Relaxed structures from a DFT study of these cases:
- bulk wurtzite Al0.67Sc0.33N; ordered alloy with zigzag chains of the rarer cation, stress-free
- bulk bcc Mo; stress-free
- a shorted capacitor of wurtzite Al0.67Sc0.33N (0001) between Mo(110) electrodes; 8 cation planes thick, ordered alloy with zigzag chains of the rarer cation, bcc Mo strained to fit the film, single domain

They can include metastable forms, forms that only their symmetry keeps from distorting, and reference structures, such as a clean host or a free molecule. Many lattices were held, and may come from another functional. Learned potentials proposed many of the starting structures, and made any amorphous part.

A periodic stack of film and electrode (42 Al, 60 Mo, 72 N, 21 Sc and 9 Si atoms), relaxed in r2SCAN+rVV10 with its third lattice vector free:
204
Lattice="5.6364 0 0 -2.8182 14.7152 0 -0.5737 -0.1851 31.4096" pbc="T T T"
Al -0.06 6.532 0.002
N 2.874 1.804 1.787
N 0.016 3.104 1.812
N 2.87 7.963 1.841
N 3.005 11.639 1.785
N 0.159 12.852 1.769
N 0.059 6.623 1.866
N 5.459 0.015 2.024
N 2.606 4.865 2.049
N -0.132 9.765 2.012
Sc 1.975 9.81 2.291
Sc -0.877 14.663 2.263
Sc -0.952 4.883 2.406
Al -0.97 8.095 2.436
Al -0.892 11.455 2.449
Al 1.905 13.022 2.434
Al 4.63 1.67 2.463
Al 1.8 3.195 2.46
Al 1.827 6.548 2.485
N 4.565 1.767 4.32
N 1.733 3.073 4.325
N -1.042 8.002 4.315
N -1.004 11.56 4.313
N 1.808 12.902 4.299
N 1.767 6.652 4.354
N -0.788 14.673 4.422
N -0.84 4.874 4.535
N 2.039 9.794 4.452
Sc -0.056 -0.016 4.807
Sc -0.044 9.774 4.834
Al 2.794 1.631 4.928
Sc 2.703 4.858 4.883
Al -0.02 6.558 4.946
Al 2.816 8.113 4.923
Al 2.846 11.462 4.925
Al 0.026 13.016 4.919
Al -0.034 3.19 4.963
N 2.874 1.734 6.802
N 0.052 3.087 6.83
N 0.053 6.656 6.814
N 2.881 8.017 6.802
N 2.91 11.57 6.803
N 0.092 12.918 6.794
N 5.487 -0.021 6.938
N 2.635 4.866 7.023
N -0.14 9.783 6.995
Sc 1.916 -0.039 7.372
Al 4.655 1.626 7.43
Al 1.834 3.167 7.439
Sc -0.902 4.872 7.357
Al 1.835 6.57 7.414
Al -0.975 8.108 7.416
Sc 1.944 9.801 7.371
Al -0.943 11.475 7.416
Al 1.871 13.029 7.415
N 4.58 1.718 9.308
N 1.763 3.059 9.311
N 1.75 6.673 9.281
N -1.063 8.002 9.288
N -1.015 11.582 9.295
N 1.804 12.942 9.293
N 1.999 -0.037 9.495
N -0.828 4.863 9.504
N 2.02 9.807 9.526
Sc 2.692 4.87 9.801
Sc -0.093 9.783 9.821
Sc -0.062 -0.017 9.94
Al -0.019 3.165 9.92
Al -0.021 6.563 9.905
Al 2.803 8.09 9.913
Al 2.843 11.507 9.919
Al 0.028 13.025 9.933
Al 2.81 1.626 9.962
N 2.884 1.725 11.847
N 0.051 3.071 11.788
N 0.045 6.668 11.774
N 2.865 7.971 11.785
N 2.94 11.613 11.792
N 0.136 12.925 11.804
N 2.591 4.867 11.924
N -0.166 9.777 11.955
N -0.126 -0.002 12.092
Sc -0.946 4.865 12.225
Sc 1.949 9.805 12.22
Al 1.821 3.188 12.413
Al 1.805 6.534 12.406
Al -0.993 8.102 12.384
Al -0.913 11.485 12.394
Sc 1.968 -0.063 12.482
Al 4.664 1.671 12.498
Al 1.895 13.02 12.486
N 1.747 3.12 14.292
N -0.91 4.876 14.3
N 1.702 6.623 14.315
N -1.09 8.021 14.256
N 2.041 9.789 14.324
N -0.925 11.562 14.253
N 4.582 1.819 14.384
N 1.88 12.895 14.362
N -0.74 14.627 14.634
Sc -0.006 9.767 14.732
Al -0.135 6.514 14.839
Al 2.751 8.118 14.812
Al 2.933 11.405 14.834
Sc -0.084 0.016 14.937
Al -0.033 3.315 14.918
Sc 2.733 4.876 14.87
Al 2.781 1.674 14.986
Al 0.136 12.921 15.088
N -0.527 6.531 16.675
N -2.306 11.323 16.668
N 4.582 0.162 16.792
N 2.605 2.155 16.818
N 0.212 3.787 16.771
N 2.679 8.004 16.751
N 0.502 11.953 16.813
N -0.183 9.294 16.917
N 2.881 4.957 17.212
Si -0.814 5.024 17.497
Si -1.19 7.92 17.48
Si -0.801 10.999 17.468
Si 1.748 3.487 17.578
Si 1.974 11.531 17.704
Si 3.481 1.087 17.799
Si 1.41 8.918 17.751
Si 2.292 6.569 17.894
Si 2.451 14.14 18.171
Mo 3.024 4.96 19.832
Mo 1.067 7.475 19.848
Mo -0.697 2.575 19.929
Mo 0.126 5.029 19.909
Mo -1.752 7.481 19.903
Mo -0.837 9.95 19.893
Mo 2.025 10.007 19.883
Mo 0.127 12.383 19.89
Mo -2.699 12.465 19.897
Mo 1.218 0.156 19.962
Mo 2.007 2.601 20.034
Mo 3.868 0.222 20.073
Mo 1.155 3.791 22.148
Mo 3.959 3.806 22.096
Mo -0.745 6.236 22.09
Mo 2.071 6.222 22.088
Mo 0.164 8.689 22.101
Mo 2.96 8.692 22.119
Mo -1.7 11.133 22.07
Mo 1.082 11.18 22.068
Mo -0.771 13.617 22.144
Mo 3.028 1.349 22.232
Mo 0.179 1.37 22.177
Mo 2.091 13.6 22.167
Mo 3.04 5.044 24.348
Mo -1.715 7.475 24.309
Mo 1.093 7.471 24.316
Mo -0.777 9.929 24.292
Mo 2.025 9.922 24.309
Mo -2.683 12.38 24.33
Mo 0.154 12.373 24.343
Mo 1.131 0.128 24.38
Mo 3.937 0.129 24.398
Mo -0.723 2.583 24.403
Mo 2.084 2.588 24.386
Mo 0.192 5.036 24.367
Mo 0.131 8.695 26.525
Mo 2.951 8.704 26.476
Mo -1.791 11.16 26.499
Mo 0.221 1.345 26.632
Mo 3.023 1.342 26.62
Mo 1.203 3.826 26.631
Mo 4.014 3.789 26.63
Mo -0.698 6.259 26.588
Mo 2.12 6.258 26.557
Mo 1.041 11.135 26.595
Mo -0.813 13.577 26.581
Mo 2.026 13.59 26.579
Mo -1.135 10.125 28.611
Mo 3.853 0.216 28.691
Mo 3.275 5.006 28.733
Mo 1.236 7.422 28.681
Mo 1.111 -0.055 28.812
Mo -0.534 2.484 28.796
Mo 2.107 2.613 28.837
Mo 0.193 5.104 28.849
Mo -1.701 7.655 28.827
Mo 0.121 12.361 28.752
Mo 1.703 9.734 28.905
Mo -2.897 12.352 28.875
N 3.832 1.666 30.503
N -1.494 11.438 30.457
N 1.304 12.743 30.631
N 0.962 2.825 30.659
N 1.11 6.457 30.681
N -1.487 4.735 30.942
N -1.615 7.794 30.881
N 1.539 9.636 31.098
N -1.417 14.485 31.129
Sc -0.571 9.565 31.244
Sc 4.976 -0.121 31.271
Al 2.121 1.454 31.344
Sc 2.05 4.657 31.294
Al -0.515 12.863 31.329
Al -0.756 3.064 31.385
Al 2.234 7.893 31.368
Al 2.34 11.298 31.354

A periodic stack of film and electrode (42 Al, 60 Mo, 72 N, 21 Sc and 9 Si atoms), relaxed in r2SCAN+rVV10 with its third lattice vector free:
204
Lattice="5.6364 0 0 -2.8182 14.7152 0 -2.3083 -4.7427 31.618" pbc="T T T"
Si -0.001 3.18 0.034
Si 2.724 1.669 0.068
Si 3.051 11.468 0.055
Si 0.298 12.978 0.053
N 0.084 6.72 1.703
N 2.876 8.033 1.727
N 2.823 1.776 1.801
N 0.022 3.117 1.779
N 2.986 11.589 1.793
N 0.168 12.9 1.792
N -0.123 0.013 2.364
Sc -0.976 4.921 2.384
N 2.638 4.902 2.4
N -0.102 9.797 2.403
Sc 1.897 -0.043 2.453
Al 4.645 1.655 2.485
Al 1.804 3.243 2.493
Al 1.844 6.578 2.459
Al -0.957 8.157 2.451
Sc 1.91 9.823 2.463
Al -0.889 11.464 2.507
Al 1.926 13.049 2.496
N 4.495 1.841 4.337
N 1.674 3.058 4.346
N 1.673 6.77 4.313
N -1.143 7.953 4.304
N 1.735 12.878 4.35
N -1.084 11.644 4.356
N -0.828 4.906 4.509
N 2.011 -0.014 4.56
N 2.018 9.821 4.568
Sc -0.133 0.017 4.788
Sc 2.663 4.91 4.751
Sc -0.13 9.786 4.78
Al 2.755 1.686 4.997
Al -0.072 3.229 4.986
Al -0.067 6.583 4.974
Al 2.763 8.121 4.991
Al 2.8 11.501 5.011
Al -0.017 13.024 5.008
N 0.014 6.684 6.841
N 2.832 1.786 6.861
N 0.008 3.13 6.853
N 2.839 8.02 6.853
N -2.779 11.597 6.872
N 0.04 12.926 6.868
N -0.212 0.008 6.992
N 2.594 4.905 6.974
N -0.21 9.801 6.996
Sc 1.868 -0.003 7.354
Al 1.794 3.241 7.448
Sc -0.973 4.906 7.359
Al 1.796 6.567 7.443
Sc 1.87 9.811 7.355
Al -1.02 1.675 7.454
Al -1.015 8.133 7.451
Al -0.997 11.476 7.461
Al 1.819 13.051 7.459
N -1.088 1.777 9.331
N 1.728 3.132 9.332
N 1.723 6.675 9.322
N -1.092 8.027 9.327
N -1.073 11.584 9.339
N 1.743 12.946 9.334
N 1.963 0.001 9.503
N -0.873 4.901 9.518
N 1.961 9.811 9.519
Sc -0.116 0.007 9.867
Al 2.769 1.678 9.934
Al -0.054 3.224 9.936
Sc 2.682 4.905 9.882
Al -0.056 6.579 9.931
Al 2.763 8.122 9.927
Sc -0.127 9.801 9.865
Al -2.86 11.496 9.931
Al -0.04 13.043 9.934
N 2.855 -1.767 11.813
N 2.849 1.774 11.816
N 0.026 3.119 11.817
N 0.02 6.681 11.806
N 2.837 8.018 11.804
N -2.785 11.602 11.81
N -0.189 0.005 12.009
N 2.604 4.906 12.039
N -0.206 9.802 12.019
Sc -0.931 4.9 12.348
Sc 1.898 9.812 12.32
Al 4.633 -1.669 12.427
Sc 1.889 0.003 12.376
Al -1.009 1.675 12.435
Al 1.802 3.21 12.43
Al 1.786 6.595 12.435
Al -1.026 8.113 12.42
Al -1.005 11.503 12.409
N -1.076 -1.763 14.305
N -1.083 1.766 14.314
N 1.728 3.103 14.303
N 1.69 6.706 14.314
N -1.118 8.005 14.296
N -1.073 11.602 14.278
N 1.965 0.005 14.549
N -0.855 4.892 14.497
N 1.98 9.816 14.467
Sc 2.672 4.909 14.785
Sc -0.122 9.797 14.759
Al 2.78 -1.691 14.923
Sc -0.123 0.001 14.893
Al 2.784 1.691 14.943
Al -0.045 3.215 14.922
Al -0.084 6.581 14.94
Al -2.884 8.129 14.917
Al -2.847 11.497 14.883
N 2.874 -1.817 16.795
N 2.888 1.815 16.831
N 0.036 3.104 16.794
N -0.047 6.692 16.836
N -2.825 8.023 16.814
N -2.749 11.593 16.752
N 2.533 4.916 16.889
N -0.192 9.786 16.875
N -0.193 -0.009 17.081
Sc 1.884 9.837 17.307
Al -0.98 -1.71 17.431
Sc 1.936 -0.01 17.365
Al 1.81 3.253 17.416
Sc -1.008 4.872 17.369
Al 1.744 6.565 17.395
Al -1.046 8.188 17.433
Al -0.969 11.423 17.395
Al -0.973 1.683 17.475
Mo -0.306 -0.032 19.713
Mo 1.708 4.916 19.852
Mo 1.568 -2.392 20.045
Mo -2.187 2.439 19.971
Mo 0.631 2.52 19.951
Mo -0.183 7.263 19.97
Mo -3.019 7.419 19.958
Mo -2.128 9.866 20.049
Mo 0.594 9.861 19.97
Mo -1.246 -2.452 20.061
Mo 2.519 -0.007 20.127
Mo -1.177 4.873 20.143
Mo -1.19 1.236 22.137
Mo 1.557 1.214 22.139
Mo 2.525 3.665 22.145
Mo 1.616 8.588 22.148
Mo 0.644 -1.22 22.19
Mo 3.514 -1.205 22.188
Mo -0.241 3.676 22.163
Mo -2.162 6.141 22.152
Mo 0.708 6.135 22.155
Mo -1.183 8.587 22.163
Mo -3.092 11.02 22.189
Mo -0.261 11.035 22.191
Mo -1.203 -2.45 24.412
Mo 1.621 -2.44 24.395
Mo -0.264 0.008 24.403
Mo 2.56 0.016 24.406
Mo -2.157 2.452 24.374
Mo 0.667 2.454 24.403
Mo -1.221 4.902 24.395
Mo 1.613 4.915 24.393
Mo -0.287 7.345 24.382
Mo -3.091 7.366 24.384
Mo -2.135 9.822 24.396
Mo 0.671 9.808 24.398
Mo -0.23 -3.666 26.617
Mo 2.578 -3.658 26.622
Mo -2.11 -1.217 26.625
Mo 0.692 -1.209 26.635
Mo 1.639 1.245 26.633
Mo -1.187 1.252 26.638
Mo -3.123 3.673 26.639
Mo -0.278 3.666 26.594
Mo -2.163 6.125 26.645
Mo 0.636 6.128 26.611
Mo -4.033 8.558 26.57
Mo -1.234 8.575 26.636
Mo 0.708 9.818 28.666
Mo 1.723 -2.441 28.809
Mo -2.929 0.009 28.785
Mo -0.164 -0.039 28.788
Mo -2.063 2.501 28.792
Mo 1.396 4.913 28.779
Mo -1.32 4.982 28.768
Mo -3.211 7.385 28.824
Mo -2.201 9.81 28.813
Mo -1.095 -2.449 28.874
Mo 0.606 2.432 28.92
Mo -0.365 7.423 28.889
Si 2.481 -4.255 30.693
Si -2.725 5.495 30.801
Si 1.184 0.558 30.864
N -0.843 2.626 30.867
N -0.913 -2.282 31.013
N 1.821 2.318 30.981
N -0.583 7.527 31.03
N 1.982 -2.547 31.08
N -3.301 7.228 31.078
N -2.674 0.107 31.191
N 1.114 5.027 31.162
N -2.042 9.935 31.186
Si -2.197 1.816 31.592
Si 0.57 3.395 31.601
